MS-B86bl predicts that LiCdInSe₃ (lithium cadmium indium selenide) (space group P1, No. 1) has a volume per atom of 28.0 Å³ per atom.

DFT (r2SCAN) predicts that YAu₈Al₂ intermetallic (space group C2/m, No. 12) has a volume per atom of 18.2 Å³ per atom.

DFT (r2SCAN) gives SrFe₂O₆ (strontium iron oxide) (space group P3̄1m, No. 162) a volume per atom of 12.4 Å³ per atom.

PET-MAD-S 1.6 (machine-learned potential) predicts that Cu3Au5 (space group Amm2) has a volume per atom of 15.6 Å³ per atom.

DFT (r2SCAN) predicts that MoRh2 (space group Pnma) has a volume per atom of 14.2 Å³ per atom.

DFT-PBEsol gives ordered Al₀.₇₅Ga₀.₂₅N (space group I4̄2m, No. 121) a volume per atom of 10.7 Å³ per atom.

HSEsol gives NbPd6Sb (space group P4/mmm) a volume per atom of 15.2 Å³ per atom.

r2SCAN+SOC gives Cs2CaF4 (space group I4/mmm) a volume per atom of 21.4 Å³ per atom.